Calculated properties

Within r2SCAN, a BeNa2F4(011) slab [Ama2] is found to have a surface energy per unit area of 0.50 J m-2.
Within r2SCAN, WBa3C3 [P6_3] is found to have a formation enthalpy of 0.39 eV per atom.
Within r2SCAN+rVV10, SnGa2Te4 [P4/n] is found to have a formation enthalpy of -0.32 eV per atom.
Within r2SCAN, PdBeSe2 [P4_2/mmc] is found to have a magnetization M of 0.00 Bohr magnetons per atom.
BiCs3Se3 [P2_13] was studied in r2SCAN+rVV10, where its ρ equals 4.79 g/cm^3, its energy relative to competing phases equals -57 meV atom⁻¹ and its atomization energy per atom equals 3.01 eV per atom.
SnAlKSb2 [P3m1] was studied in r2SCAN+rVV10, where its modulus of rigidity (G) equals 20 GPa and its modulus of elasticity in tension equals 50 GPa.
Ba5La3Zn3TaO15 [P63mc] was studied in r2SCAN, where its ρ equals 6.64 g/cm^3, its energy relative to competing phases equals 11 meV atom⁻¹ and its atomization energy per atom equals 5.78 eV per atom.
Within r2SCAN, cubic SnNbCo2 is found to have a maximum local magnetic moment of 1.45 Bohr magnetons, a magnetization of 0.60 T, a magnitude of the spin polarization at the Fermi level of 93 % and an energy of the lowest non-ferromagnetic order relative to the ferromagnetic state of 84.8 meV per magnetic atom. Experiment gives it a saturation moment per atom of 0.172 μB.
Within r2SCAN, Pt8Co [I4/mmm] is found to have a maximum local magnetic moment of 2.35 Bohr magnetons, a magnetization of 0.37 T, a magnitude of the spin polarization at the Fermi level of 16 % and an energy of the lowest non-ferromagnetic order relative to the ferromagnetic state of 18 meV per magnetic atom.
Ag2GaVO10As2 [Pna2_1] was studied in r2SCAN+rVV10, where its ρ equals 5.22 g/cm^3, its energy relative to competing phases equals 18 meV atom⁻¹ and its atomization energy per atom equals 4.59 eV per atom.
Within HSE06, ZrCu4Se4 [R3m] is found to have a calculated energy band gap of 0.91 eV.
Zr3CaS6 [C2/m] was studied in r2SCAN+rVV10, where its atomic volume equals 22.7 Å³ per atom.
Within r2SCAN+rVV10, Ag2Hg5GeS8 [I-4m2] is found to have a magnetization M of 0.00 Bohr magnetons per atom.
BaSbO3 [R-3] was studied in r2SCAN, where its high-frequency dielectric constant ε_∞ (r2SCAN) equals 6.02.
SrCa3Si8 [P-3m1] was studied in r2SCAN, where its modulus of rigidity (G) equals 39 GPa and its modulus of elasticity in tension equals 97 GPa.
ZrAt2 [P6_3/mmc] was studied in r2SCAN+D4, where its formation enthalpy equals -0.70 eV per atom.